amorphous InGaZnO4, In atom (bonded to 4 O and 2 H; to 5 O without the defect; 1.81 Å from the defect) at an O vacancy holding two H (charge 0; as two H on metals; the missing O was bonded to 3 In and 1 Zn; nearest metals In at 1.8 Å, Zn at 2.0 Å, In at 2.2 Å, In at 2.6 Å and Ga at 3.5 Å) / LAK on r²SCAN geometries (remark: such values missed their lab check, which had only other elements; a learned potential made the glass; includes a lasting rearrangement of the glass) / QCC C_Q for In-115 230 MHz